First-principles data

At the GGA-PBEsol level, the band of the bend of OH bonded to two Hf (the higher in wavenumber of 2 such; one mode per cell) at the reacting site after the step O-H* + SiMe3(NMe2) → O-SiMe3* + HNMe2 on amorphous HfO2 surface with 6.7 OH groups per nm² (computational cell 1.2 nm² in area) (remark: such values missed their lab check in r2SCAN+rVV10; one small patch, and a learned potential made the glass; the product may have lower forms) shows a harmonic vibrational wavenumber ν̃ of 967 cm^-1.
At the r²SCAN+rVV10 level, the band of the Al-N stretch of NH2 bonded to Al (one mode per cell) at the reacting site after the step N-H* + Hf(NEtMe)4 → N-Hf(NEtMe)3* + HNEtMe on AlN(10-10) passivated with one NH2 group on every outermost Al and one H atom on every outermost N (computational cell 0.9 nm² in area) (remark: noisy force constants; the product may have lower forms) shows a harmonic vibrational wavenumber ν̃ of 726 cm^-1 and a harmonic frequency with H replaced by D of 707 cm^-1.
According to GGA-PBEsol, the band of the Hf-O stretch of OH bonded to Hf (mixed with the Hf-O stretch of O bonded to Hf and Si; the lower in wavenumber of 2 such; one mode per cell) at the reacting site after the step Hf-O-H* + SiH(NMe2)3 → Hf-O-SiH(NMe2)2* + HNMe2 (earlier: HfCl4 binds at O-H and loses Cl as HCl, then H2O replaces the grafted group's Cl with OH, releasing HCl (three times)) on α-cristobalite SiO2(101) with 4.9 single silanols per nm² (1.6 nm² cell) (remark: such values missed their lab check in r2SCAN+rVV10; the product may have lower forms; less sure, as it couples to atoms that were held) has a harmonic vibrational wavenumber ν̃ of 507 cm^-1.
According to rev-vdW-DF2, the band of the bend of NH bonded to two Si (mixed with the torsion of OH bonded to Si; the lower in wavenumber of 2 such; 2 modes per cell) at the reacting site before the step O-H* + HfCl4 → O-HfCl3* + HCl on β-Si3N4(0001) functionalized with OH at 6.0/nm² and NH at 6.0/nm² (computational cell 1.5 nm² in area) (remark: such values missed their lab check in r2SCAN+rVV10) has an intensity-weighted band center in the harmonic approximation of 819 cm^-1.
At the r²SCAN+rVV10 level, the band of the torsion of OH bonded to Ga (one mode per cell) at the reacting site before the step O-H* + MoO2Cl2 → O-MoO2Cl* + HCl on amorphous InGaZnO4 surface with 6.9 OH groups per nm² (computational cell 1.2 nm² in area) (remark: such values missed their lab check in r2SCAN+rVV10; one small patch, and a learned potential made the glass) shows a harmonic vibrational wavenumber ν̃ of 522 cm^-1 and a harmonic frequency with H replaced by D of 381 cm^-1.
According to rev-vdW-DF2, the band of the Ge-H stretch of GeH bonded to three Ge (one mode per cell) at the reacting site after the step SiH2Cl2(g) → SiHCl2* + H* (at the two atoms of one dimer (bare Ge and bare Ge)) on bare Ge(001)-2×1 (computational cell 2.6 nm² in area) (remark: the product may have lower forms) has a harmonic vibrational wavenumber ν̃ of 1949 cm^-1.
At the r²SCAN+rVV10 level, the band of the Si-H stretch of SiH3 bonded to Si (one mode per cell) at the reacting site after the step Si2H6(g) → SiH3* + SiH3* (at two bonded surface atoms (bare Si and bare Ge)) on H-terminated Si(110) (apart from the reaction site) (computational cell 1.3 nm² in area) (remark: the product may have lower forms) shows a harmonic vibrational wavenumber ν̃ of 2243 cm^-1, a band position with Morse anharmonic correction of 2167 cm^-1 and a harmonic frequency with H replaced by D of 1616 cm^-1.
At the r²SCAN+rVV10 level, the band of the Ru-W stretch of W bonded to four F and three Ru (mixed with the Ru-F stretch of F bonded to Ru and W; one mode per cell) at the reacting site after the step WF5* → WF4* + F* (earlier: WF6 dissociates at its bond to F) on bare Ru(0001) (1.0 nm² cell) (remark: such values missed their lab check in r2SCAN+rVV10; the product may have lower forms) shows a harmonic vibrational wavenumber ν̃ of 301 cm^-1.